Simulation summary

r²SCAN predicts that Y3Rh9Sn3Si2 in P-62m has a reflectance (450 nm) of 48 %, a reflectance (550 nm) of 54 %, a reflectance (633 nm) of 54 % and a reflectance (650 nm) of 54 %. r²SCAN gives KRuRhAs2 in No. 119 a reflectance (450 nm) of 42 %, a reflectance (550 nm) of 44 %, a reflectance (633 nm) of 41 % and a reflectance (650 nm) of 41 %. r2SCAN+rVV10 gives Tb4Sb3 in No. 220 a reflectance (450 nm) of 39 %, a reflectance (550 nm) of 35 %, a reflectance (633 nm) of 40 % and a reflectance (650 nm) of 40 %. r²SCAN predicts that TaNi2B2 in No. 36 has a reflectance (450 nm) of 48 %, a reflectance (550 nm) of 52 %, a reflectance (633 nm) of 56 % and a reflectance (650 nm) of 57 %.